According to one-shot HSE06 on r2SCAN+rVV10 orbitals and geometries, an isolated slab with 8 metal-atom layers built from bulk P42/nmc HfO₂ in the (100) orientation (indexed in a 3.6 × 3.6 × 5.2 Å basis, double-sided replacement of oxygen with NH, 3 per side per 37 Å² cell) (remark: not checked against measurements; it may have no barrier to the lower form; rough, as the bare film leaves this phase; only metastable) has an energy change from the bare film (per O replaced by NH, taking up NH3 and giving off H2O, negative if favorable) of 1.103 eV.